Calculated properties

Within DFT (PBEsol), diffusion of the pair of substitutional P and a vacancy on Si sites along the (114)[1-10] symmetric tilt grain boundary in C11b WSi2 (remark: not checked against measurements) is found to have a segregation energy from the same defect in bulk WSi2 (negative if bound) of -1.73 eV.